DFT results

The (0001) surface of alpha-Zr (P63/mmc) (5.2 Å film) was studied in PBEsol, where its surface energy equals 1.69 J m-2. In experiments on Zr (α (hcp), P63/mmc), the mean surface energy is 1.9 J/m².
BiSbTe₃ (R3m) was studied in LDA+SOC, where its calculated bandgap equals 0.00 eV.
The (11-20) surface of wurtzite AlN (P63mc) (4.7 Å film) was studied in r2SCAN+D4, where its surface energy equals 2.80 J m-2.
Al₂CuPt (P4/mmm) was studied in PET-OMat-S (machine-learned potential), where its C44 equals 70.94 GPa.